DFT results

With optB88-vdW//rev-vdW-DF2, we obtain for the reaction Ti(CH3C(CH2)CH3)(N(CH3)2)2Cl* → Ti(N(CH3)2)2Cl* + CH3C(CH2)CH3* on Al-terminated Al3Ti(110) (remark: the same calculation in rev-vdW-DF2 missed its lab check) an activation barrier from the adsorbed reactant of 0.52 eV.
Calculations on the Na_i defect in low quartz (silicon(IV) oxide) (charge +1, atom: Si with 4 O at 1.59 to 1.64 Å, 2.9 Å from the defect) with HSE06 ΔSCF on r2SCAN geometries (remark: such values missed their lab check; the frozen core may make Si's shifts 10 to 20% too large) yield a core-level Si 2p binding-energy shift (relative to the perfect crystal) of 1.12 eV.
Calculations on the reaction GeH4(g) + H* → GeH3* + H2(g) (exchange with a surface group; the molecule's Ge atom gives one of its own H atoms to the leaving group, and takes the surface's) at a surface Si atom on H-terminated Si(110) (surface cell area 1.25 nm²) with RPBE//r2SCAN+rVV10 (remark: not checked against measurements) yield an activation barrier (from the adsorbed state) of 1.99 eV, a transition-state energy (relative to the separated reactants) of 2.07 eV, a reverse barrier (from the adsorbed products) of 1.97 eV and an overall barrier (largest rise from any state to a later one, desorption included) of 2.07 eV.
With RPBE at r2SCAN's lattice, we obtain for a H_i-v_O pair in polar orthorhombic hafnium(IV) oxide (Pca21) (charge +1, at a 3-fold site of O, C1 symmetry, local vibrational mode: the 3rd highest of 3) (remark: the H fills the vacancy; may lie within the host's longitudinal optical band) a harmonic wavenumber of 794 cm-1.
Calculations on CHC* dissociation to C2* + H* over the hexagonal MoSi2(10-11) surface with Si termination with RPBE//rev-vdW-DF2 (remark: the barrier may be too low, as DFT didn't follow the whole path) yield an activation barrier from the adsorbed reactant of 1.83 eV.
With HSE06 ΔSCF on r2SCAN+rVV10 geometries, we obtain for a surface N atom (bonded to 2 H and N; accepting 2 H bonds from N; 1.1 Å above the adsorbate-free surface's top heavy atom) beside reacted XeF2 (split into Xe (with no bond to the surface), F (with no bond to the surface) and F (on Al)) on AlN(0001) with 0.75 ML NH2 and 0.25 ML NH3 together capping every top Al atom (surface coverage 1.00 nm⁻²) (remark: its lab check passed, but had no case like this; the slab has an unscreened polarization field; the slab's own field lowers the top's lines by roughly 0.55 eV against the substrate's; other products may be lower) a core-level N 1s binding energy (from the vacuum level of the adsorbate-free surface, calibrated to one measured line) of 403.51 eV and a core-level N 1s binding-energy shift (relative to the substrate's own line) of 2.75 eV.
With HISS, we obtain for a vacant O site with nitrogen introduced, located close to where amorphous Al2O3 meets the (001) face of bixbyite In2O3 (at a depth of 0.0 Å from interface 1 in bixbyite In2O3) (remark: one site in one model; includes a wider rearrangement of the stack; not checked against measurements) a binding energy (positive if bound) relative to a free N atom (charge +2 before and after) of 2.59 eV, a binding energy (positive if bound) relative to a free N atom (charge +1 before and after) of 3.47 eV, a binding energy (positive if bound) relative to a free N atom (Fermi level at the VBM of bixbyite In2O3) of 4.46 eV and a binding energy (positive if bound) relative to a free N atom (Fermi level at mid-gap of bixbyite In2O3) of 2.69 eV.
Calculations on Ru on Ga's site in zinc-blende GaSb (F-43m) (in the growth that favours it most, with chemical potentials relative to the elements of -0.71 eV for Ru and -0.33 eV for Ga) with r2SCAN+rVV10 with HSE06 band edges (remark: an unsure finite-size correction; not checked against measurements) yield a formation energy with Fermi level at valence band top (charge +1) of 2.17 eV, a formation energy with Fermi level at valence band top (charge 0) of 2.44 eV and a formation energy with Fermi level in mid gap of 2.44 eV.